Formula; Symmetry; System; Method; Remark; Result
indium gallium oxide (amorphous, 1 In per 1 Ga); -; O atom (bonded to 3 Ga at 1.85 to 1.89 Å), defect-free, quenched sample 8; r²SCAN; "such values missed their lab check; a learned potential made the glass"; "quadrupole coupling C_Q of ¹⁷O 4.49 MHz; field-gradient asymmetry η 0.42"
hexagonal lanthanum oxide; P-3m1, no. 164; Ni_La, charge +1, spin 2, about Cs symmetry, nucleus: La with 7 O at 2.32 to 2.68 Å, 5.97 Å from the atom with the most spin; r2SCAN on HSE06 geometries; a lower, rearranged state exists; net spin on the atom (in its Voronoi cell) 0.011 electrons
theta-Al2O3; C2/m; N migration by the interstitial mechanism, path: the lowest for long-range travel along one line, charge -3; HSE06; "a rival form or path lies close; not checked against measurements"; "lowest principal value of the saddle's elastic dipole less the ground state's orientation average (positive if it expands the crystal) -16.5 eV; middle principal value of the saddle's elastic dipole less the ground state's orientation average (positive if it expands the crystal) -0.1 eV; highest principal value of the saddle's elastic dipole less the ground state's orientation average (positive if it expands the crystal) 3.6 eV"
Y/Ta-substituted BaZrO3 in the perovskite structure (1 Zr-site Y and 1 Zr-site Ta per 8 f.u.); -; lowest arrangement found, stress-free, space group P4/m; r2SCAN+rVV10; not checked against measurements; "effective coordination number of Zr 6; largest displacement of Zr from its ideal site 0.00 Å; mean bond length of Ta 2.001 Å; shortest bond of Ta 1.957 Å; effective coordination number of Ta 5.9; largest displacement of Ta from its ideal site 0.00 Å"
4H-SiC(000-1):H (one H per top C atom) following adsorption of 8.1 H per square nanometre; -; reaction H(g) → H(surface), 0.98 nm² cell; HSE06//r2SCAN+rVV10; "r2SCAN+rVV10 missed its lab check on metals; a rebuilt layer, which a real surface needn't reach; on the hexagonally stacked one of this polytype's two terraces"; mean reaction energy (from zero up to this coverage) -2.11 eV
SiI3OCH(CH3)2 on Si/Ti-terminated Ti5Si3(0001); -; -; detailed balance with unit sticking on rev-vdW-DF2; "this method missed its lab check on binding energies; the program warned about an electronic state; an adsorbate has partly split"; "log10 of the desorption rate constant in s⁻¹ (200 °C) -16.0; log10 of the desorption rate constant in s⁻¹ (300 °C) -9.9; log10 of the desorption rate constant in s⁻¹ (400 °C) -5.8"
wurtzite ZnO; P63mc; Ag on Zn's site next to Na on Zn's site, in its lowest form at each charge; DD-r2SCAN; not checked against measurements; "lowest principal value of the elastic dipole (positive if it expands the crystal) (charge 0) 9.5 eV; middle principal value of the elastic dipole (positive if it expands the crystal) (charge 0) 11.1 eV; highest principal value of the elastic dipole (positive if it expands the crystal) (charge 0) 14.4 eV"
amorphous In-Zn oxide (In:Zn = 1:5); -; Zn atom (bonded to 4 O at 1.95 to 2.00 Å), defect-free, quenched sample 5; r²SCAN; "such values missed their lab check; a learned potential made the glass"; "quadrupole coupling C_Q of ⁶⁷Zn 15.2 MHz; field-gradient asymmetry η 0.46"
OH-functionalized amorphous SiO2 at 4.1 OH/nm²; -; etch step (*O)3SiF + HCl(g) + NH3(g) → (*O)2SiClF + *OH + NH3(g) (HCl breaking the Si-O back bond, with NH3 as the proton's relay), at the Si that starts bonded to F at 1.58, O at 1.60, O at 1.61 and O at 1.63 Å, whose 1.63 Å bond breaks, 1.45 nm² cell; HSE06-D3(BJ)//r2SCAN+rVV10; "r2SCAN+rVV10 missed its lab check on barriers; a higher saddle may lie on the way; one patch of a glass that a learned potential made; one site of one small amorphous model; the reference surface relaxed to a lower form; the saddle covers only a later part of the step; the saddle covers only part of the step; the surface is metastable, as it has a lower form"; reverse barrier (from the adsorbed products) 1.55 eV
ordinary near-interface As–As bond in Al2O3/GaAs(001) (As-terminated substrate); -; 1.0 Å into the GaAs from interface 1, the upper As-terminated (001) face of GaAs against Al2O3, total charge 0, reaction: among the atoms of As-As + HF, a step that breaks As-H and forms As-H; r²SCAN; "one path at one site in one model; a more direct path may be much lower; only H's modes are counted; not checked against measurements"; "zero-point correction to the forward barrier (with hydrogen) 0.003 eV; zero-point correction to the forward barrier (with deuterium) 0.002 eV; zero-point correction to the reverse barrier (with hydrogen) 0.022 eV; zero-point correction to the reverse barrier (with deuterium) 0.015 eV; zero-point correction to the reaction energy (with hydrogen) -0.019 eV; zero-point correction to the reaction energy (with deuterium) -0.013 eV"
bare Ge(001)-2×1 surface; -; reaction H2Se(g) → SeH* + H* (dissociative adsorption) at the two atoms of one dimer (bare Ge and bare Ge), 2.56 nm² cell; RPBE//r2SCAN+rVV10; r2SCAN+rVV10 missed its lab check on barriers; "activation barrier (from the adsorbed state) 0.23 eV; transition-state energy (relative to the separated reactants) -0.08 eV; reverse barrier 1.12 eV"
beta-gallium oxide; -; O_i–Zr_Ga, charge 0, spin 1/2, on the Ga site with 6 O at a mean 2.00 Å, about C1 symmetry, nucleus: Zr with 7 O at 2.05 to 2.24 Å, part of the defect, 2.08 Å from the atom with the most spin; PBEsol on HSE06 geometries; "this charge is never the stable one; the isotropic part is numerically unsure by about 3 MHz; the isotropic part lacks core polarization"; isotropic ⁹¹Zr hyperfine coupling a 12.5 MHz